Crystal; Space group; Theory; Relative energy vs. the C2221 polymorph [meV atom⁻¹]
stishovite (SiO2); P42/mnm; non-SCC DFTB (tight binding); 157.8